low-density amorphous InGaZnO4 (4.75 g/cm³), O atom (bonded to 1 In, 1 Ga and 1 Zn; 2.61 Å from the defect) at an O vacancy holding one H (charge -1; as H on metal; the missing O was bonded to 2 In and 1 Ga; nearest metals Ga at 1.9 Å, In at 2.0 Å, In at 2.2 Å, Zn at 3.3 Å and Zn at 3.4 Å) | LAK on r2SCAN geometries (remark: such values missed their lab check; a learned potential made the glass; the structure isn't a minimum in HSE06; metals trap two of the electrons, and in HSE06 such forms are almost never as stable as charge +1) | C_Q(¹⁷O) 4.72 MHz